{"formula": "LaY", "sg": "P63/mmc", "case": "(10-10) surface, 9.6 Å film", "xc": "DFT-r2SCAN", "vacuum work function [eV]": 3.21}
{"formula": "SnSi", "sg": "P63mc", "xc": "DFT-PBE", "volume [Å^3/atom]": 27.9}
{"formula": "GeSiS4", "sg": "I-4", "case": "Ge-site B (B_Ge), 1 in 5", "xc": "PBE+D3", "remark": "doubtful: it includes the strain energy of another functional's geometry", "substitution energy [eV]": 0.91}
{"formula": "ThPt2Si2", "sg": "P4/nmm", "case": "neutral Si self-interstitial (Si_i), 30-atom cell", "xc": "DFT-PBEsol", "DOS within ~0.4 eV of E_F [states/eV per atom]": 0.350}
{"formula": "Ni3Te2", "sg": "P21/m", "case": "(010) surface, 5.7 Å film", "xc": "DFT-PBE", "surface energy [J/m^2]": 0.70}
{"formula": "CaCl2", "case": "thin (001)-oriented layer, about 10 Å thick", "xc": "HSE06@PBE", "calculated E_g (direct) [eV]": 6.446}
{"formula": "HgZnSSe", "sg": "P3m1", "case": "(11-20) surface, 8.0 Å film", "xc": "HSEsol", "E_vac − E_CBM [eV]": 4.13}
{"formula": "Y2ScInN4", "sg": "I-4m2", "xc": "MACE-MPA-0 (machine-learned potential)", "lowest optical phonon frequency at Γ (imaginary shown as negative) [1/cm]": -49.34}
{"formula": "SnSiGe2", "sg": "P3m1", "case": "Sn-site Sb (Sb_Sn), under +2% of biaxial strain in the (0001) plane, 1 in 9", "xc": "DFT (LDA)", "lattice parameter a [angstrom]": 4.146, "c [angstrom]": 6.699, "average bond length at the dopant site (4 nearest neighbors) [angstrom]": 2.620, "lattice volume change on a per-atom basis [%]": -0.004}
{"formula": "In2Ga4As5Sb", "sg": "P3m1", "case": "neutral vacancy on the In sublattice (V_In) (next to 4 As), 36-atom cell", "xc": "MS2", "remark": "doubtful: the moment doesn't fit the electron count, so bands are partly filled on this k-mesh", "total spin moment per cell [μ_B]": 0.776, "largest on-site spin moment [μ_B]": 0.174}
{"formula": "NaCu3TiSe4", "sg": "P-43m", "xc": "DFT-PBE", "average ε_∞": 6.727, "mean long-wavelength refractive index": 2.594, "optical anisotropy Δn (n_e − n_o)": 0.000}
{"formula": "TaHfCo3Ga", "sg": "P-6m2", "xc": "DFT-PBE", "density [g/cm3]": 12.17, "mean NN distance [angstrom]": 2.533, "lattice parameter a [angstrom]": 4.972, "c [angstrom]": 7.724, "average nearest-neighbor distance around Hf (CN = 16) [angstrom]": 2.898}
{"formula": "wurtzite AlAs", "xc": "DFT-PBE", "ε_s": 11.5, "experiment": "AlAs (F-43m): static permittivity 10.06 (300 K)"}
{"formula": "NiO", "case": "(001) film, about 8 Å thick, with Mg for the outermost Ni", "xc": "DFT-PBEsol", "magnetic moment [μB per atom]": 0.46}
{"formula": "In3GaSe3S", "case": "2D slab", "xc": "PET-OMat-S (machine-learned potential)", "E_form [eV per atom]": -0.54}
{"formula": "HfSiSe", "sg": "P4/nmm", "case": "(100) surface, 7.1 Å film", "xc": "DFT-PBEsol", "remark": "doubtful: it includes the strain energy of another functional's geometry", "surface energy [J/m^2]": 1.82}